HSE06@PBE run on HgCd2STe2 (010) surface in No. 44, film 8.9 angstroms in thickness finished: calculated E_g (direct) = 1.431 eV
HSE06@PBE run on Li3SbO4 (100) surface in No. 139, film 10.4 angstroms in thickness finished: calculated E_g = 3.47 eV